We ran r2SCAN ΔSCF on an In atom (neighbours O at 2.08, 2.12, 2.18, 2.23 and 2.62 Å; H at 1.84 Å; nearest metal In at 2.96 Å; 1.84 Å from the defect) at an O vacancy holding one H (charge +1; as H on metal; the missing O was bonded to 3 In; nearest metals In at 2.1 Å, In at 2.2 Å, In at 2.9 Å, In at 3.7 Å and In at 3.7 Å) in a-In–Ga–Zn–O with cation ratio In:Ga:Zn = 4:1:1 (remark: not checked against measurements; a learned potential made the glass; without the cell's charged background, about 0.2 eV higher per unit of positive charge) and found that its In 3d XPS binding energy shift vs. the mean over In atoms in the defect-free film is 0.06 eV.

We ran r2SCAN ΔSCF on an In atom (neighbours O at 2.09, 2.13, 2.13, 2.16, 2.41 and 2.62 Å; nearest metal In at 3.06 Å; 2.49 Å from the defect) at an O vacancy (charge +2; the missing O was bonded to 4 In; nearest metals In at 2.3 Å, In at 2.5 Å, In at 2.5 Å, In at 2.7 Å and In at 3.7 Å) in amorphous In2O3 (remark: not checked against measurements; a learned potential made the glass; without the cell's charged background, about 0.2 eV higher per unit of positive charge) and found that its In 3d XPS binding energy shift vs. the mean over In atoms in the defect-free film is 0.40 eV.

When an In atom (neighbours O at 2.08, 2.10, 2.14, 2.17 and 2.34 Å; nearest metal Ga at 2.98 Å; 2.14 Å from the defect) at an O vacancy (charge +2; the missing O was bonded to 2 In and 1 Ga; nearest metals Ga at 2.0 Å, In at 2.1 Å, In at 2.5 Å, In at 3.0 Å and In at 3.2 Å) in amorphous indium gallium oxide with an atomic In:Ga ratio of 1:2 is calculated with LAK ΔSCF on r2SCAN geometries (remark: not checked against measurements; a learned potential made the glass; without the cell's charged background, about 0.2 eV higher per unit of positive charge), the In 3d XPS binding energy shift vs. the mean over In atoms in the defect-free film is 0.65 eV.

When an In atom (neighbours O at 2.07, 2.10, 2.25, 2.25, 2.26 and 2.39 Å; nearest metal Zn at 3.14 Å) in amorphous In-Ga-Zn oxide (In:Ga:Zn = 10:1:1) (defect-free, quenched sample 7) is calculated with LAK ΔSCF on r2SCAN geometries (remark: not checked against measurements; a learned potential made the glass), the In 3d XPS binding energy shift vs. the mean over In atoms in the defect-free film is 0.14 eV.

We ran r2SCAN ΔSCF on an In atom (with a share of the trapped electrons; neighbours O at 2.12, 2.18, 2.20 and 2.32 Å; nearest metal Ga at 2.68 Å; 2.12 Å from the defect) at an O vacancy (charge 0; the missing O was bonded to 2 In, 1 Ga and 1 Zn; nearest metals Ga at 1.5 Å, In at 2.1 Å, In at 2.6 Å, Zn at 2.9 Å and Zn at 3.0 Å) in a-In–Ga–Zn–O with cation ratio In:Ga:Zn = 3:2:1 (remark: not checked against measurements; a learned potential made the glass) and found that its In 3d XPS binding energy shift vs. the mean over In atoms in the defect-free film is -0.37 eV.

We ran LAK ΔSCF on r2SCAN geometries on an In atom (with a share of the trapped electrons; neighbours O at 2.10, 2.13, 2.17 and 2.20 Å; nearest metal Ga at 3.12 Å; 1.85 Å from the defect) at an O vacancy (charge 0; the missing O was bonded to 4 In; nearest metals In at 1.8 Å, In at 2.0 Å, In at 2.4 Å, In at 2.6 Å and In at 3.3 Å) in amorphous In-Ga oxide (In:Ga = 3:1) (remark: not checked against measurements; a learned potential made the glass; it may ionize in a larger cell) and found that its In 3d XPS binding energy shift vs. the mean over In atoms in the defect-free film is -0.66 eV.

We ran LAK ΔSCF on r2SCAN geometries on an In atom (neighbours O at 2.07, 2.12, 2.16, 2.33 and 2.40 Å; H at 1.81 Å; nearest metal Ga at 3.01 Å; 1.81 Å from the defect) at an O vacancy holding one H (charge -1; as H on metal; the missing O was bonded to 2 In and 1 Ga; nearest metals Ga at 1.5 Å, In at 1.8 Å, In at 2.3 Å, Ga at 3.0 Å and Ga at 3.3 Å) in amorphous In-Ga oxide (In:Ga = 1:1) (remark: not checked against measurements; a learned potential made the glass; it may ionize in a larger cell; metals trap two of the electrons, and in HSE06 such forms are almost never as stable as charge +1; without the cell's charged background, about 0.2 eV higher per unit of positive charge) and found that its In 3d XPS binding energy shift vs. the mean over In atoms in the defect-free film is -0.62 eV.

When an In atom (with a share of the trapped electrons; neighbours O at 2.20, 2.23, 2.26 and 2.45 Å; nearest metal Zn at 2.65 Å; 3.23 Å from the defect) at interstitial H (charge -1; as a hydroxyl; nearest metals Zn at 2.5 Å, Zn at 2.6 Å, In at 2.8 Å, Ga at 3.0 Å and In at 3.2 Å) in a-In–Ga–Zn–O with cation ratio In:Ga:Zn = 2:1:3 is calculated with r2SCAN ΔSCF (remark: not checked against measurements; a learned potential made the glass; it may ionize in a larger cell; metals trap two of the electrons, and in HSE06 such forms are almost never as stable as charge +1; includes a lasting rearrangement of the glass; without the cell's charged background, about 0.2 eV higher per unit of positive charge), the In 3d XPS binding energy shift vs. the mean over In atoms in the defect-free film is -0.63 eV.